Calculated properties

At the r²SCAN level, tantalum diffusing by the vacancy mechanism in orthorhombic dimolybdenum carbide (space group Pbcn) (replacing molybdenum, paired with a molybdenum vacancy, with a < c < b) (remark: not checked against measurements; activation energies built on it missed their lab check) shows a migration energy along [100] of 2.59 eV, an upper bound on the barrier to 3D long-range migration, Em of 2.74 eV and a peak energy of the highest impurity–vacancy exchange step, measured from the most strongly bound impurity–vacancy pair of 2.38 eV.